DFT results

crystal & symmetry & method & result \\
\hline
monoclinic MnSnF4 & C2/c, monoclinic & r2SCAN+U & elastic constant C44 24.6 GPa; elastic constant C55 25.9 GPa; elastic constant C66 21.6 GPa; elastic constant C15 -0.1 GPa; elastic constant C25 -1.7 GPa; elastic constant C35 -6.4 GPa \\
tetragonal Ca2TiPt4Ge3 & P-4m2, tetragonal & r2SCAN meta-GGA & g(E_F) 0.52 per eV per atom \\